Calculated properties

NaPt8 in P-3m1 / a learned potential, on a structure that the potential relaxed and DFT didn't / MLIP-relaxed volume (no DFT relaxation) 14.98 Å3/atom / E_f (MLIP energy and geometry, not DFT-relaxed) 0.001 eV/atom / MLIP energy above competing phases (MLIP-relaxed structure, no DFT relaxation) 84 meV per atom